Calculated properties

RPBE on rescaled r²SCAN geometries predicts that an isolated 0.71 nm thick (111) slab of Al3Sc (space group Pm-3m, #221) (3-atomic-layer slab, ordered F adsorption on the top side at a coverage of 3.5 × 10¹⁴ atoms/cm², conduction along [10-1] at 300 K) (remark: not checked against measurements; for the clean film: very sensitive to the Fermi level) has a ballistic conductance normalised by that of the bare film for the same transport direction of 0.885.
r²SCAN ΔSCF on r²SCAN+rVV10 geometries predicts that a C atom (bonded to 3 H and C; one of 3 alike) of intact adsorbed (2,4-dimethylpentadienyl)(ethylcyclopentadienyl)ruthenium on bare Mo(110) slab (surface coverage 0.89 nm⁻²) (remark: not checked against measurements; partly dissociated, with a bond stretched by over 18%) has an initial-state part of the C 1s shift (relative to C bonded to 3 H and C in gaseous Ru(EtCp)(dmpd), C-C 1.50 Å, after adding the adsorbate-free surface's work function) of 1.39 eV.
DD-RSH-CAM predicts that Pb on Y's site in YAl3N4 (space group Cm) (an ordered alloy) (remark: this charge state isn't settled) has a Pb–N nearest-neighbour bond length for charge +1 of 2.08 Å, a Pb off-site displacement, q = +1 of 0.05 Å, a Pb–N nearest-neighbour bond length for charge -1 of 2.20 Å and a Pb off-site displacement, q = -1 of 0.17 Å.
ωB97X-D3(BJ) gives the homogeneous gas-phase protolytic reaction between SiH2I2 and HN(CH3)2 producing SiH2IN(CH3)2 and HI a ΔS_rxn at 298 K and 1 bar of -19.1 J/(mol K) and a reaction zero-point energy change ΔE_ZPE of -12.6 kJ/mol.
DFT-LDA gives Be-doped rocksalt Zn0.67Mg0.33O with 4.17% of the cation sites substituted (zero stress, one Zn30Mg16Be2O48 special quasirandom structure (SQS)) (remark: not checked against measurements) an a-axis lattice parameter of 4.190 Å.
r²SCAN+rVV10 gives SiH2Cl2 on clean GaSb(110) (coverage 0.63 per nm², reacted: split into SiH2Cl (on Sb) and Cl (on Ga), 1 Si-Cl bond opened) (remark: this method missed its lab check; other products may be lower) a reactive adsorption energy E_ads vs. gas-phase adsorbate (more negative = stronger binding) of -0.91 eV.
r2SCAN meta-GGA predicts that a Zn atom (bonded to 4 O; 3.32 Å from the defect) at an O vacancy (charge +2; the missing O was bonded to 1 Ga and 3 Zn; nearest metals Zn at 2.3 Å, Zn at 2.8 Å, Zn at 3.3 Å, Zn at 3.3 Å and Zn at 3.6 Å) in amorphous Ga-Zn oxide (Ga:Zn = 1:2) (remark: such values missed their lab check; a learned potential made the glass; includes a lasting rearrangement of the glass) has a QCC C_Q for Zn-67 of 21.4 MHz and a η_Q of 0.68.
GGA-PBEsol predicts that a single chromium adatom at an A-type step, with its square microfacet, on Ru(0001) (remark: functionals disagree on its spin) has an adatom energy at the step bottom relative to the terrace of -0.981 eV.
r²SCAN molecular dynamics predicts that the recoil ejection of O from the surface of bare amorphous Al2O3 (kick along the outward normal to the O atom, which has 3 O-Al bonds to the surface and lies 0.71 Å below the highest atom, 1.11 nm² cell at 0 K, one trajectory after a recoil of 12.44 eV) (remark: a learned potential made the glass) has a potential energy gain after 4.48 fs of 1.37 eV, a potential energy gain after 9.44 fs of 4.12 eV, a potential energy gain after 14.34 fs of 6.17 eV, a potential energy gain after 21.62 fs of 7.67 eV, a potential energy gain after 30.29 fs of 8.41 eV and a potential energy gain after 40.03 fs of 9.19 eV.
r2SCAN meta-GGA predicts that ZnO (P63mc) with Y on 1.39% of the Zn sites (5.9×10²⁰ cm⁻³) (periodic array of neutral dopants, at the undoped r2SCAN lattice, no spin-orbit coupling) (remark: not checked against measurements) has a ΔE on doping of the lowest split VBM level of -0.258 eV, a Bloch spectral weight of the lowest level of the split VBM of 10 %, an energy shift upon doping of the second-lowest component of the split valence band maximum of 0.014 eV and a spectral weight carried by the second-lowest component of the split valence band maximum of 85 %.
DD-r²SCAN gives the point defect Au_Si in zincblende Si0.5Ge0.5 (space group F-43m, #216) (ordered compound, not a random alloy, M_tot(q = -1) = 0 μB, M_tot(q = -2) = 1 μB) (remark: the spin is unsure; the same atoms are lower as another defect; such barriers missed their lab check, and real ones can be far lower) a classical electron trapping barrier from configuration-coordinate potential energy curves, defect charge -1 before capture of 0.01 eV, a ΔE_b for e⁻ capture (Marcus), initial charge state -1 of 0.01 eV and a Marcus barrier for hole capture in charge state -2 of 1.90 eV.
r²SCAN ΔSCF on r²SCAN+rVV10 geometries predicts that an O atom (in CO; bonded to C) of the adsorbed product of the step CCTBA → CO* + C11H10Co2O5* (CCTBA dissociates at its Co-C bond) on bare Pt(111) slab (surface coverage 0.94 nm⁻²) (remark: not checked against measurements; the program warned about the relaxation's electronic state; the product may have lower forms) has a ΔE_B(O 1s) + Φ(adsorbate-free surface), relative to gaseous Co2(CO)6(HC≡CtBu), O bonded to C of -3.38 eV, an initial-state part of the O 1s shift (relative to O bonded to C in gaseous CCTBA, after adding the adsorbate-free surface's work function) of -0.51 eV and a final-state (screening) part of the O 1s shift (relative to O bonded to C in gaseous CCTBA, after adding the adsorbate-free surface's work function) of -2.87 eV.
r²SCAN-D4//ωB97X-D3(BJ) predicts that the formation of Al(CH2)(CH3)Cl and HBr from Al(CH3)2Cl and a free Br atom via gas-phase abstraction (remark: the same calculation in ωB97M-V missed its lab check on activation energies; the saddle lies below the separated products) has a H(TS) − H(separated reactants) at 298 K on the doublet (S = 1/2) surface of 5.9 kJ/mol.
HSE06 hybrid DFT gives an O vacancy near the interface of orthorhombic Hf0.5Zr0.5O2(100) on amorphous Al2O3 (interface 2, 4.6 Å deep in orthorhombic Hf0.5Zr0.5O2, 1 bonds to Hf and 2 to Zr) (remark: one site in one model) a total spin magnetisation in charge state -1 of 1 Bohr magnetons, a shortest Hf-Zr distance across the vacancy in charge state -1 of 3.39 Å and a maximum Hirshfeld spin moment on a single atom (Zr), charge state -1 of 0.24 Bohr magnetons.
HSE06 hybrid DFT gives an In vacancy near the interface of In0.5Ga0.5As strained in-plane to the InP(001) lattice (d = 6.7 Å from interface 1 into InP, NN: 4 P) (remark: one site in one model; the defect moves or rebonds away from this site; not converged with the cell's size; this method missed its lab check) a spacing of the (q/q−1) and (q+1/q) charge transition levels, U_eff = ε(q/q−1) − ε(q+1/q), at q = 0 of -0.06 eV, a spacing of the (q/q−1) and (q+1/q) charge transition levels, U_eff = ε(q/q−1) − ε(q+1/q), at q = -1 of -0.43 eV and a spacing of the (q/q−1) and (q+1/q) charge transition levels, U_eff = ε(q/q−1) − ε(q+1/q), at q = -2 of 0.13 eV.
HISS gives near-interface trivalent silicon (two N back bonds, one O back bond), Si4O5N2 on Si(001) (1.9 Å into the amorphous Si4O5N2 from interface 1, total charge 0, reaction: Si-Cl + H2O → Si-OH + HCl) (remark: one path at one site in one model; not checked against measurements) an energy of reaction (final minus initial state) of -0.40 eV.
ωB97M-V/SMD//B3LYP-D4 gives SiH(OH)2–GeH3 + H2O (aqueous Si–Ge cleavage assisted by NH3, SiGe cluster model) (3 extra explicit H2O, [etchant] = 1 M, associative pathway) (remark: this method missed its lab check; in ωB97M-V/SMD it lies below a neighboring minimum, so is no barrier from that side) a ΔG_TS2 relative to the free reactants (Si-Ge breaking, T = 25 °C) of 34.5 kJ/mol.
LAK ΔSCF on r²SCAN geometries predicts that a Ga atom (neighbours O at 1.87, 1.89, 1.95 and 2.20 Å; H at 1.62 Å; nearest metal Zn at 3.03 Å; 1.62 Å from the defect) at an O vacancy holding one H (charge -1; as H on metal; the missing O was bonded to 1 In, 1 Ga and 2 Zn; nearest metals Ga at 1.8 Å, Zn at 1.8 Å, In at 2.4 Å, Zn at 2.4 Å and Ga at 2.6 Å) in amorphous In-Ga-Zn oxide (In:Ga:Zn = 3:2:1) (remark: not checked against measurements; a learned potential made the glass; it may ionize in a larger cell; metals trap two of the electrons, and in HSE06 such forms are almost never as stable as charge +1; without the cell's charged background, about 0.2 eV higher per unit of positive charge) has a Ga 2p chemical shift in binding energy, referenced to the average of all Ga sites in the defect-free film of -0.23 eV.
LAK on r²SCAN geometries gives an O atom (bonded to 3 In and 1 Zn; to 2 In and 2 Zn without the defect; 3.14 Å from the defect) at an O vacancy (charge 0; the missing O was bonded to 3 In and 1 Zn; nearest metals In at 1.8 Å, In at 2.0 Å, Zn at 2.5 Å, In at 2.7 Å and In at 3.5 Å) in amorphous In-Zn mixed oxide with a molar In-to-Zn ratio of 1:3 (remark: such values missed their lab check; a learned potential made the glass; it may ionize in a larger cell) a ¹⁷O NMR quadrupolar coupling parameter C_Q of 2.12 MHz.
ωB97M-V/SMD//B3LYP-D4 gives the aqueous Si(GeH3)(SiH3)(OH)-GeH3 + HF2⁻ reaction (Si–Ge cleavage, SiGe cluster model) (3 extra explicit H2O, [etchant] = 1 M, associative pathway) (remark: this method missed its lab check) a ΔE_elec of the reactant complex vs. separated reactants of -44.2 kJ/mol, an electronic energy of TS1 (Si–F bond formation and 2 H transfers) relative to the separated reactants of -8.1 kJ/mol, a relative electronic energy of the first intermediate (adduct, separated reactants = 0) of -33.2 kJ/mol, an electronic energy of IM2 (bond cleaved, new group attached to the centre) with respect to the isolated reactants of -22.3 kJ/mol, an electronic energy of the hydrogen-transfer transition state (TS3) referenced to the infinitely separated reactants of -19.1 kJ/mol and an electronic energy ΔE of the product complex referenced to the free reactants of -136.8 kJ/mol.
r2SCAN meta-GGA gives a Ga atom (bonded to 4 O; 3.69 Å from the defect) at an O vacancy (charge 0; the missing O was bonded to 3 Ga; nearest metals Ga at 1.4 Å, Ga at 1.6 Å, Ga at 2.6 Å, Ga at 3.3 Å and Ga at 3.3 Å) in amorphous Ga-Zn mixed oxide with a molar Ga-to-Zn ratio of 5:1 (remark: not checked against measurements; a learned potential made the glass; includes a lasting rearrangement of the glass; with the core hole its sign may differ) an initial-state chemical shift of the Ga 1s binding energy from its mean in the defect-free film of 0.40 eV and a Ga 1s binding energy shift without final-state effects, relative to the same atom in the absence of the defect of 0.00 eV.
r2SCAN meta-GGA gives a periodically ordered alloy containing 1 Cr_W per 16 W lattice sites in W (space group Im-3m, #229) (neutral W15Cr supercell, space group Pm-3m, uniaxial tension along [100], transverse stresses relaxed) (remark: run without spin, though a magnetic state lies lower at the highest stress) a transverse strain perpendicular to the loading direction and to [010] at 1% tensile strain of -0.3 %, a transverse strain perpendicular to the loading direction and to [010] at 2.5% tensile strain of -0.7 %, a transverse strain perpendicular to the loading direction and to [010] at 5% tensile strain of -1.3 %, a transverse strain perpendicular to the loading direction and to [010] at 7.5% tensile strain of -2.0 %, a transverse strain perpendicular to the loading direction and to [010] at 10% tensile strain of -2.7 % and a transverse strain perpendicular to the loading direction and to [010] at 12.5% tensile strain of -3.5 %.
rev-vdW-DF2 gives SiH3CH3* → SiH2CH3* + H* on tetragonal MoSi2(112), Si-terminated, 2.4 (CH3)3CN nm⁻² precoverage (simulation cell of 1.65 nm² in the surface plane) (remark: this method missed its lab check on clean surfaces' barriers) a reaction barrier measured from the adsorbed reactant of 1.19 eV, a reverse barrier height, E_b,rev, from products at infinite separation on the surface of 1.81 eV and an E_TS − E(gas-phase reactant) of 0.89 eV.
rev-vdW-DF2 gives the elementary step CH2NH2* → CH2NH* + H* at the Al/Ru-terminated (110) surface of RuAl (remark: not checked against measurements) a reaction energy relative to isolated adsorbed species, without coadsorbate interactions of -0.46 eV.
LC-ωPBE-D3(BJ)/SMD//B3LYP-D4 predicts that Si–Si bond rupture in aqueous medium with HF2⁻ as the etching species (silicon represented by the cluster SiH(SiH3)2–SiH3) (without additional explicit water molecules, etchant 1 mol L⁻¹, direct path (no adduct)) (remark: this method missed its lab check; B3LYP-D4 and ωB97M-V disagree, so the saddle may be misplaced; a lower path may exist; with so few waters the barrier may be far off) has an effective activation Gibbs energy at 25 °C (maximum rise above the lowest preceding minimum, reactants included) of 105.4 kJ/mol and a log10 of the pseudo-first-order Eyring rate constant per bond in s⁻¹ at 25 °C and 1 mol/L etchant of -5.7.
r²SCAN+rVV10 gives 3-atom Mg nucleus on an Al(111) substrate (minimum-energy configuration found, non-reacted with the surface) (remark: this method missed its lab check; a much lower form may have been missed; the program warned about an electronic state) a per-atom dissociation energy of the supported cluster into isolated adatoms of 0.25 eV, a reaction energy for cluster(N) → cluster(N−1) + isolated adatom, all adsorbed of 0.48 eV, an energy per metal atom referenced to the bulk phase of the metal of 0.33 eV and an energy released per atom on forming the adsorbed cluster from free gas-phase atoms (positive if exothermic) of 1.48 eV.
PBEsol on rescaled r²SCAN geometries predicts that an isolated 3.95 nm thick (110) slab of Ir (space group Fm-3m, #225) (29-layer slab) (remark: this method missed its lab check on elements' work functions) has an electron work function of 5.03 eV.
HSE06 hybrid DFT gives interstitial O near the interface of orthorhombic HfO2(100) on amorphous SiO2 (0.1 Å into the orthorhombic HfO2 from interface 1, bonded to 1 Hf + 1 O at charge +1, bonded to 1 Hf + 1 Si at charge -2) (remark: one site in one model) a total spin magnetisation in charge state 0 of 0.00 Bohr magnetons, an O–O bond length, the shortest bond of the O atom, in charge state 0 of 1.420 Å and an atomic charge of O in the intrinsic atomic orbital basis, charge state 0 of -0.38 e.
ωB97M-V/SMD//B3LYP-D4 gives silicon nitride Si-N scission by OH⁻ with N(CH3)4⁺ (aqueous, cluster model Si(NH2)(OH)2-NHSiH3) (microsolvated by 3 additional H2O, c(preassociated etchant) = 1 mol/L, associative path) (remark: this method missed its lab check) an electronic energy ΔE of the product complex referenced to the free reactants of -103.9 kJ/mol.
r²SCAN+rVV10 predicts that the etch step NF3(g) → 2 F (each on 1 Hf) + NF (on 1 O), with the surface's Hf-O parted (NF3 breaking its N-F bond) on bare a-HfO2 (lateral cell area of 1.19 nm²) (remark: one patch of a glass that a learned potential made) has a Bader charge of the reacting O atom in the activated complex of -1.29 e, a Bader charge of the reacting Hf atom in the activated complex of 2.69 e, a Bader charge of the reacting N atom in the activated complex of 0.89 e and a Bader charge of the reacting F atom in the activated complex of -0.47 e.
r2SCAN meta-GGA predicts that P on W's site in amorphous Ru46W28N26 (mean over sites) (remark: not checked against measurements; a learned potential made the glass; some hops differ from the host atom's; only 1 site gave a value; sites were chosen for an easy hop of the host's atom) has an attractive interaction energy with a neighbouring W vacancy (negative if repulsive) of 1.11 eV and a vacancy-assisted diffusion activation energy measured from the W self-diffusion value (difference of migration barriers, less the binding to the vacancy) of 0.25 eV.
r2SCAN meta-GGA predicts that rhodium interstitial in amorphous Ta3N5 (total charge +1, sample mean over the set of cells) (remark: a learned potential made the glass) has a Bader charge of Rh at the start of migration of 0.48 e, a net spin moment at the start of migration of 0.0 Bohr magnetons, a d_min(Rh–X), X = any atom, migration initial state of 2.04 Å and a strain energy of the amorphous host at the initial state of the hop of 1.24 eV.